Simulation summary

compound & space group & system & method & result & observed \\
\hline
Ca2GeN4Si & I-42m, no. 121 & - & HSE06 & computed direct gap Eg^dir 2.70 eV & - \\
Al3Sc4Zn (01-18) & R-3m, no. 166 & - & r2SCAN & WF 3.90 eV & - \\
CaCuO7V2 & P2_1/c, no. 14 & - & r2SCAN+U & K0 29 GPa & - \\
BeMgSe2 (102) & I-42d, no. 122 & - & r2SCAN & surface formation energy 0.50 J/m2 & - \\
LiFeF3 & Cmc21 & - & r2SCAN+U & K0 78 GPa & - \\
CaF6Zn2 & C2/m, no. 12 & - & HSE06 & computed energy gap 6.89 eV & - \\
Gd7Pt2Te2 & Imm2, no. 44 & temperature: 300, mass of: Pt, mass: 12.0 & Boltzmann equation in r2SCAN, with Pt's mass set to 12 & average phonon linewidth-to-frequency ratio at 300 K from the r2SCAN Boltzmann transport equation with the mass of one element modified 2.46 %; relative coherence contribution to the lattice thermal conductivity at 300 K (BTE, r2SCAN, one element's mass changed) 7.90 %; four-phonon scattering fraction for heat-carrying modes at 300 K from the Boltzmann transport equation with r2SCAN and an altered atomic mass for one element 10.8 %; Λ50 at 300 K (phonon BTE, r2SCAN, mass of one element changed) 21.4 nm & - \\
Se2TeZn3 & Cc, no. 9 & - & r2SCAN & aa component of the lattice thermal conductivity tensor at 300 K (BTE with r2SCAN force constants) 11.31 W/m-K; κL along b at 300 K (r2SCAN, phonon BTE) 10.04 W/m-K; c-axis phonon thermal conductivity κph at T = 300 K (Boltzmann transport equation, r²SCAN meta-GGA) 11.28 W/m-K; phonon mean free path at 50% cumulative lattice thermal conductivity at 300 K (BTE, r2SCAN) 134.2 nm; directionally averaged lattice thermal conductivity κl at 300 K for a monoisotopic composition (Peierls–Boltzmann equation, r2SCAN) 11.21 W/m-K; four-phonon contribution to the total scattering rate of heat-carrying phonons at 300 K (r2SCAN) 14.4 % & - \\
Mo7Ta & Immm, no. 71 & - & r2SCAN & mean atomic volume 15.9 Å^3/atom & - \\
Zr4CN3 & R-3m & - & r2SCAN, from the optical spectrum & free-carrier plasma energy 6.98 eV & - \\
bcc tantalum metal & - & no spin & r2SCAN & mass per unit volume 16.65 g/cm³; atomization energy per atom 7.96 eV per atom; N(EF) 1.226 per eV per atom & Ta (Im-3m): density = 16600 kg/m³ (at STP), cohesive energy = 8.1 eV per atom (0 K) \\
alpha-lithium metaaluminate & R-3m, no. 166 & - & r2SCAN & K0 156 GPa & - \\